Simulation summary

DFT (r2SCAN) predicts that an iridium-on-gallium substitution in cubic gallium monophosphide (spin state with total moment 1 μB for defect charge +1 and 0 μB for defect charge 0) (remark: the spin is unsure; other motions may carry the capture; such barriers missed their lab check, and real ones can be far lower) has an activation barrier for capture of an electron at charge +1, Marcus model of 1.42 eV. hybrid DFT (HSE06) gives a rhodium-on-hafnium substitution in HfZrO$_4$ (hafnium zirconate) (space group Pc) (μ$_{tot}$(q = -4) = 1 μB, μ$_{tot}$(q = -5) = 0 μB, q = -4 in a metastable atomic configuration) (remark: it has rearranged away from the named sites; one charge is never the lowest (negative U); the host also self-traps holes; such barriers missed their lab check, and real ones can be far lower) an activation barrier for capture of a hole at charge -5, Marcus model of 2.42 eV. HISS gives a cadmium vacancy defect in sphalerite-type cadmium(II) telluride (spin state with total moment 1 μB for defect charge -1 and 0 μB for defect charge -2) (remark: one charge is never the lowest (negative U); from an extrapolated curve; such barriers missed their lab check, and real ones can be far lower) an activation barrier for capture of an electron at charge -1, Marcus model of 0.63 eV, a classical h⁺ capture barrier (CCD curve crossing, q$_{initial}$ = -2) of 0.15 eV and an activation barrier for capture of a hole at charge -2, Marcus model of 0.04 eV. DFT (r2SCAN) predicts that a nitrogen-on-oxygen substitution in bixbyite indium sesquioxide (spin state with total moment 2 μB for defect charge +3 and 1 μB for defect charge +2) (remark: the host also self-traps holes; from an extrapolated curve; such barriers missed their lab check, and real ones can be far lower) has an activation barrier for capture of a hole at charge +2, Marcus model of 0.09 eV. HISS predicts that Os on Ti's site in tetragonal SrTiO3 (space group I4/mcm) (net spin 1 μB at charge +3 and 2 μB at charge +2) (remark: depends on the cell's size; may include a distortion of the host itself; such barriers missed their lab check, and real ones can be far lower) has an activation barrier for capture of an electron at charge +3, Marcus model of 1.04 eV and an activation barrier for capture of a hole at charge +2, Marcus model of 0.01 eV. DD-r2SCAN predicts that a copper-on-zirconium substitution in monoclinic zirconium oxide (spin state with total moment 1 μB for defect charge 0 and 0 μB for defect charge -1) (remark: the spin is unsure; a lower electronic state was found; the host also self-traps holes; such barriers missed their lab check, and real ones can be far lower) has an activation barrier for capture of a hole at charge -1, Marcus model of 0.00 eV. DFT (r2SCAN) gives Pt on Ti's site in rutile TiO2 (space group P42/mnm) (net spin 2 μB at charge +2 and 1 μB at charge +1) (remark: the spin is unsure; depends on the cell's size; from an extrapolated curve; such barriers missed their lab check, and real ones can be far lower) an activation barrier for capture of an electron at charge +2, Marcus model of 1.30 eV. HISS predicts that C on N's site in Si2N2O (space group Cmc21) (net spin 1 μB at charge 0 and 0 μB at charge -1) (remark: such barriers missed their lab check, and real ones can be far lower) has an activation barrier for capture of an electron at charge 0, Marcus model of 2.41 eV, a classical h⁺ capture barrier (CCD curve crossing, q$_{initial}$ = -1) of 1.34 eV and an activation barrier for capture of a hole at charge -1, Marcus model of 1.24 eV. DD-r2SCAN gives B on Si's site next to Se on Si's site in diamond cubic Si (space group Fd-3m) (net spin 0 μB at charge +1 and 1 μB at charge 0) (remark: such barriers missed their lab check, and real ones can be far lower) an activation barrier for capture of an electron at charge +1, Marcus model of 0.85 eV. hybrid DFT (HSE06) gives an iron-on-lanthanum substitution in A-lanthanum(III) oxide (spin state with total moment 4 μB for defect charge -1 and 3 μB for defect charge -2) (remark: it has rearranged away from the named sites; the carrier changes its orbital on the way; a real capture probably passes through an excited state; one vibration describes it poorly; the host also self-traps holes; from an extrapolated curve; such barriers missed their lab check, and real ones can be far lower) an activation barrier for capture of a hole at charge -2, Marcus model of 1.23 eV. hybrid DFT (HSE06) gives indium on the phosphorus site in zinc-blende indium monophosphide (spin state with total moment 2 μB for defect charge 0 and 1 μB for defect charge -1) (remark: such barriers missed their lab check, and real ones can be far lower) an activation barrier for capture of an electron at charge 0, Marcus model of 0.01 eV and an activation barrier for capture of a hole at charge -1, Marcus model of 0.55 eV. hybrid DFT (HSE06) predicts that the tin–hydrogen complex (Sn$_{Ga}$–H$_{i}$) in wurtzite gallium mononitride (space group P6$_3$mc) (μ$_{tot}$(q = +1) = 1 μB, μ$_{tot}$(q = 0) = 0 μB, q = +1 in a metastable atomic configuration) (remark: one charge is never the lowest (negative U); such barriers missed their lab check, and real ones can be far lower) has an activation barrier for capture of an electron at charge +1, Marcus model of 0.33 eV, a classical h⁺ capture barrier (CCD curve crossing, q$_{initial}$ = 0) of 0.07 eV and an activation barrier for capture of a hole at charge 0, Marcus model of 0.01 eV. DD-r2SCAN predicts that a copper-on-aluminum substitution in rhombohedral perovskite lanthanum aluminum oxide (spin state with total moment 2 μB for defect charge 0 and 1 μB for defect charge -1) (remark: such barriers missed their lab check, and real ones can be far lower) has an activation barrier for capture of an electron at charge 0, Marcus model of 1.60 eV, a classical h⁺ capture barrier (CCD curve crossing, q$_{initial}$ = -1) of 0.50 eV and an activation barrier for capture of a hole at charge -1, Marcus model of 0.39 eV. DD-r2SCAN predicts that the vacancy–hydrogen complex (Vac$_{Si}$–H$_{i}$) in α-quartz silicon(IV) oxide (m = 1 μB (q = 0) and 0 μB (q = -1), metastable geometry for q = 0 and -1) (remark: such barriers missed their lab check, and real ones can be far lower) has an activation barrier for capture of an electron at charge 0, Marcus model of 2.38 eV and an activation barrier for capture of a hole at charge -1, Marcus model of 1.47 eV. hybrid DFT (HSE06) gives a vanadium-on-yttrium substitution in cubic yttrium(III) oxide (Y site in a shell of 6 O, mean radius 2.28 Å, charge states +1 and 0 with net moments of 1 μB and 2 μB respectively) (remark: a real capture probably passes through an excited state; the host also self-traps holes; such barriers missed their lab check, and real ones can be far lower) an activation barrier for capture of a hole at charge 0, Marcus model of 0.39 eV. HISS predicts that a tungsten interstitial defect in zinc-blende gallium monoarsenide (space group F$\bar{4}$3m) (spin state with total moment 1 μB for defect charge +1 and 0 μB for defect charge 0) (remark: other motions may carry the capture; such barriers missed their lab check, and real ones can be far lower) has an activation barrier for capture of an electron at charge +1, Marcus model of 0.17 eV.